Calculated properties

reaction AlH(hfac)* → Al(hfac)* + H* on Rh(111), hfac: hexafluoroacetylacetonate by optB88-vdW//rev-vdW-DF2 (remark: the same calculation in rev-vdW-DF2 missed its lab check) → activation energy (E<sub>a</sub>) relative to the adsorbed reactant state 0.11 eV
CH<sub>2</sub>NH* on Al-terminated θ-CuAl<sub>2</sub>(001) by RPBE//rev-vdW-DF2 (remark: the same calculation in rev-vdW-DF2 missed its lab check on binding energies) → ΔG of adsorption at 200 °C and a pressure of 10 Pa, harmonic adsorbate model -0.53 eV, ΔG of adsorption at 300 °C and a pressure of 10 Pa, harmonic adsorbate model -0.25 eV, ΔG of adsorption at 400 °C and a pressure of 10 Pa, harmonic adsorbate model 0.02 eV
Al(CH<sub>3</sub>CH(CH<sub>2</sub>)CH<sub>3</sub>)2(Me-amd)(ads) on CoAl(110) (Al/Co termination), Me-amd: N,N'-dimethylacetamidinate by rev-vdW-DF2 (remark: the program warned about an electronic state) → shortest Al–Co bond length between adsorbate and surface 2.41 angstrom, minimum Al-Al bond length between adsorbate and surface 3.04 angstrom, shortest N–Co bond length between adsorbate and surface 2.01 angstrom, shortest N–Al bond length between adsorbate and surface 2.04 angstrom, length of the Al–C bond in the adsorbed state 2.03 angstrom, longest C-C bond length in the adsorbate 1.54 angstrom
methylated a-SiO<sub>2</sub> (SiOCH model) with 2.8 Si-CH<sub>3</sub> and 1.4 OH per nm², (3-aminopropyl)triethoxysilane adsorbed, 1.45 nm² cell by transition-state theory on ωB97M-V//r2SCAN+rVV10 (remark: not checked against measurements; one patch of a glass that a learned potential made; the slab may have a lower form) → activation energy of non-dissociative desorption at 250 °C (Arrhenius) 1.36 eV, lg(k<sub>des</sub>/s⁻¹), molecular desorption, T = 150 °C 4.7, lg(k<sub>des</sub>/s⁻¹), molecular desorption, T = 250 °C 7.8, lg(k<sub>des</sub>/s⁻¹), molecular desorption, T = 350 °C 9.9, lg(k<sub>des</sub>/s⁻¹), molecular desorption, T = 450 °C 11.4
amorphous In-Ga-Zn oxide (In:Ga:Zn = 2:1:1), O atom (bonded to 3 In and 1 Ga; 3.92 Å from the defect) at interstitial H (charge +1; as a hydroxyl; nearest metals In at 2.6 Å, Ga at 2.6 Å, In at 2.6 Å, Ga at 2.6 Å and In at 2.9 Å) by HSE06 on r2SCAN geometries (remark: such values missed their lab check; a learned potential made the glass; includes a lasting rearrangement of the glass) → ¹⁷O quadrupolar coupling constant C_Q -2.33 MHz
a-In–Ga–Zn–O with cation ratio In:Ga:Zn = 1:1:4, Ga atom (neighbours O at 1.82, 1.84, 1.87 and 1.93 Å; nearest metal Zn at 2.98 Å; 4.17 Å from the defect) at an O vacancy (charge +1; the missing O was bonded to 1 In, 1 Ga and 1 Zn; nearest metals Ga at 1.7 Å, In at 2.1 Å, Zn at 2.4 Å, In at 3.5 Å and In at 3.5 Å) by LAK on r2SCAN geometries (remark: a learned potential made the glass; it may ionize in a larger cell; this form is never the stable one in HSE06) → s-orbital spin population in the atom's PAW sphere 0.003 electrons, p-projected spin density integrated over the atomic PAW sphere 0.003 electrons, d component of the site-projected spin magnetisation (PAW sphere) 0.001 electrons
wurtzite zinc monoxide (#186), vanadium replacing Zn, charge +3, no free-carrier scattering, 1e20 defects/cm³, averaged over directions by PBEsol (partly with r2SCAN force constants) + T-matrix and Boltzmann transport (remark: the same calculation in r2SCAN missed its lab check on dopants that give free carriers; the defect's scattering is probably a little low) → lattice thermal conductivity κ<sub>L</sub> at 200 K 36.8 W/m·K, lattice thermal conductivity κ<sub>L</sub> at 400 K 19.6 W/m·K, lattice thermal conductivity κ<sub>L</sub> at 600 K 13.2 W/m·K
Mo(CH3NCH2)(N(CH3)2)3 adsorbed on Mo(321) by rev-vdW-DF2 (remark: this method missed its lab check; some starts fell apart, so it may be short-lived) → formation energy referenced to solid Mo and gas-phase CH<sub>4</sub>, NH<sub>3</sub> and H<sub>2</sub> 4.86 eV
single gas-phase pair of neutral Na and K atoms, lowest electronic state found, head-on collision, by centre-of-mass energy by scalar-relativistic LDA (remark: not checked against measurements) → classical turning point at 1000 eV 0.3998 angstrom, classical turning point at 3000 eV 0.2424 angstrom
an isolated pair of neutral C and Ba atoms, lowest electronic state found, relative to the separate atoms by scalar-relativistic PBE0 (remark: not checked against measurements) → interatomic potential at 1.6 Å 0.868 eV, interatomic potential at 1.8 Å -1.388 eV, interatomic potential at 2 Å -2.338 eV
OH-terminated m-HfO<sub>2</sub>(-111) (terminal OH: 2.3 nm⁻², bridging OH: 2.3 nm⁻²), surface O atom (bonded to H and Hf, and to Hf of the adsorbate; 0.1 Å above the adsorbate-free surface's top heavy atom) beside the adsorbed product of the step O-HfCl3* + H2O → O-HfCl2(OH)* + HCl (earlier: HfCl4 binds at O-H and loses Cl as HCl), coverage 0.76 per nm² by PBEsol ΔSCF on r2SCAN+rVV10 geometries (remark: its lab check passed, but had no case like this; the product may have lower forms) → O 1s BE (vs. E<sub>vac</sub> of the adsorbate-free surface, one-point calibration to experiment) 537.20 eV, ΔBE(O 1s) vs. the substrate peak 1.85 eV
L12 TiPt<sub>3</sub> by RPBE + Boltzmann transport with electron-phonon scattering (remark: the same calculation in r2SCAN missed its lab check) → ρ<sub>ph</sub>(295 K) 14.7 micro-ohm cm, electron mean free path λ at 295 K, from the ρλ product and the phonon-limited resistivity 26.9 nm